First-principles data

Compound	Symmetry	System	Functional	Lattice thermal conductivity along the a axis [W/(m K)]	κ$_{lat}$ (b axis) [W/(m K)]	c-axis lattice thermal conductivity [W/(m K)]
Sr$_2$MnAs$_2$	Ibam, #72	at T = 600 K	r2SCAN+rVV10	1.3	1.2	1.9
Ni$_3$CoF$_8$	C222, #21	at T = 300 K	r2SCAN+U	6.2	7.0	5.8